Q: What does PBEsol give for PaIr3 (Pm-3m)?
A: The magnetic moment is 0.00 μB per atom.

Q: What does r2SCAN give for YbHgSn (P6̄2m)?
A: The magnetic moment is 0.00 μB per atom.

Q: What does r2SCAN give for ScCo₃B₂ (P6/mmm)?
A: The largest local moment is 0.54 μ_B and the absolute value of the spin polarization at EF is 3 %.

Q: What does r²SCAN+rVV10, from the optical spectrum give for Sr₃Hg₆Cd₅Te₂ (R3̄m) (wavelength: 633, thickness: 10)?
A: The plasma frequency of the conduction electrons is 4.38 eV.

Task: estimate the vdW-DF-cx result for delafossite CuBO₂.
Answer: formation energy per atom -1.16 eV per atom

Task: estimate the HSE06 result for Ba₇Be₂O₆Te₃ (R3̄m).
Answer: theoretical band-gap energy 3.29 eV

Q: What does r2SCAN give for TaW₂B₂ (P4/mbm)?
A: The volume per atom is 11.8 Å³/atom.

Q: What does r2SCAN give for NaTlS₂O₆ (R3m)?
A: The magnetic moment is 0.00 μB per atom.

Task: estimate the r2SCAN result for LiMoO₂ (P1̄).
Answer: harmonic vibrational heat capacity per unit volume at 298 K calculated with r2SCAN 3.32 MJ/(m³·K)

Q: What does r2SCAN give for Cu3Si5P8 (Pmm2)?
A: The magnetic moment is 0.00 μB per atom.

Task: estimate the PBE result for LaAl (Cmcm).
Answer: formation energy per atom -0.41 eV per atom

Task: estimate the r²SCAN+rVV10 result for RbIClF (Cm).
Answer: formation energy per atom -1.64 eV per atom